Compound & Space group & System & measured & Theory & Calculated band gap [eV] \\
\hline
SnGeSi$_{4}$O$_{12}$ & C2 & - & - & B3LYP & 5.9 \\
calomel (HgCl) & - & - & band gap = 3.5 eV & HSE06@PBE & 3.3 \\
ScGe$_{2}$SbTe$_{5}$ & P3m1 & +1% biaxial strain in the (0001) plane & - & PBEsol0 & 1.2 \\
PbAl$_{2}$TiO$_{6}$ & P4/mmm & at 5 GPa & - & revPBE & 0.5 \\